compound; case; theory; remark; segregation energy relative to a substitutional site in bulk W (negative = favorable segregation) [eV]
F at the Σ9 (114)[1-10] symmetric tilt grain boundary in bcc W; most stable interstitial site, one solute atom per 0.85 nm²; DFT-r2SCAN; this method missed its lab check; -3.48